DFT results

PBEsol+DMFT predicts that TiTa$_3$C$_2$ (space group P$\bar{3}$m1, #164) has a largest persistent d-electron local moment in the paramagnet of 0.083 μ_B, a largest equal-time local magnetic moment of any d shell of 1.537 μ_B and a ratio of the quasiparticle effective mass to the band mass of 1.035. PBEsol+DMFT predicts that V$_3$HfP$_2$ (space group I4mm, #107) (-1.5% biaxial strain in the (110) plane) has a largest persistent d-electron local moment in the paramagnet of 0.465 μ_B, a largest equal-time local magnetic moment of any d shell of 1.943 μ_B and a ratio of the quasiparticle effective mass to the band mass of 1.292. PBEsol+DMFT predicts that CuAuCo (space group P3m1, #156) (+3% biaxial strain in the (11-20) plane) has a largest persistent d-electron local moment in the paramagnet of 1.609 μ_B, a largest equal-time local magnetic moment of any d shell of 1.865 μ_B and a ratio of the quasiparticle effective mass to the band mass of 6.699. PBEsol+DMFT predicts that GaRhHf$_2$ (space group P4/mmm, #123) has a largest persistent d-electron local moment in the paramagnet of 0.067 μ_B, a largest equal-time local magnetic moment of any d shell of 1.247 μ_B and a ratio of the quasiparticle effective mass to the band mass of 1.032. PBEsol+DMFT gives hcp Co (space group P63/mmc) (+2% uniaxial strain along [1-100], other dimensions held) a largest persistent d-electron local moment in the paramagnet of 0.683 μ_B, a largest equal-time local magnetic moment of any d shell of 1.597 μ_B and a ratio of the quasiparticle effective mass to the band mass of 2.073. PBEsol+DMFT predicts that NiIrMnV (space group Pmmm, #47) has a largest persistent d-electron local moment in the paramagnet of 2.250 μ_B and a largest equal-time local magnetic moment of any d shell of 2.877 μ_B. PBEsol+DMFT gives MnCr$_2$ (space group Cmcm, #63) (+1.6% biaxial strain in the (010) plane, other dimensions held) a largest persistent d-electron local moment in the paramagnet of 0.542 μ_B, a largest equal-time local magnetic moment of any d shell of 2.066 μ_B and a ratio of the quasiparticle effective mass to the band mass of 1.443. PBEsol+DMFT gives Ti$_6$O (space group P$\bar{3}$1m, #162) (+2% uniaxial strain along [11-20], other dimensions held) a largest persistent d-electron local moment in the paramagnet of 0.131 μ_B, a largest equal-time local magnetic moment of any d shell of 1.654 μ_B and a ratio of the quasiparticle effective mass to the band mass of 1.255. PBEsol+DMFT predicts that Sc2CoAg (space group P4/mmm) (at 3 GPa) has a largest persistent d-electron local moment in the paramagnet of 0.397 μ_B, a largest equal-time local magnetic moment of any d shell of 1.473 μ_B and a ratio of the quasiparticle effective mass to the band mass of 1.388. PBEsol+DMFT predicts that TiAg$_3$LiSeS$_3$ (space group R3m, #160) has a largest persistent d-electron local moment in the paramagnet of 0.000 μ_B and a largest equal-time local magnetic moment of any d shell of 1.515 μ_B. PBEsol+DMFT predicts that manganese(II) hexafluorotitanate (MnTiF$_6$) (space group Fm$\bar{3}$m, #225) (+2% uniaxial strain along [111], other dimensions held) has a largest persistent d-electron local moment in the paramagnet of 4.911 μ_B and a largest equal-time local magnetic moment of any d shell of 4.920 μ_B. PBEsol+DMFT predicts that BiNb$_6$Sb (space group Pm$\bar{3}$, #200) has a largest persistent d-electron local moment in the paramagnet of 0.024 μ_B, a largest equal-time local magnetic moment of any d shell of 1.740 μ_B and a ratio of the quasiparticle effective mass to the band mass of 1.113.